First-principles data

When MnMg$_2$I$_6$ (P$\bar{3}$1m) is calculated with PET-OMat-S (machine-learned potential) (remark: doubtful: it includes the strain energy of another functional's geometry), the formation enthalpy is -0.99 eV per atom.
When a neutral In-on-Ga antisite in In3GaP2Sb2 (R3m) (32-atom cell) is calculated with DFT (r2SCAN), the mean radial displacement of the defect's first coordination shell (positive outward) is 0.120 Å and the greatest distance moved by any host atom is 0.144 Å.